ordered ZnSe0.5S0.5 [P-4m2, no. 115] by r²SCAN => mean phonon frequency (Zn) 149 cm-1, mean phonon frequency (Se) 167 cm-1, mean phonon frequency (S) 267 cm-1
NdZnAsO [P4/nmm, no. 129] by r²SCAN => mean phonon frequency (Nd) 132 cm-1, mean phonon frequency (Zn) 131 cm-1, mean phonon frequency (As) 150 cm-1, mean phonon frequency (O) 406 cm-1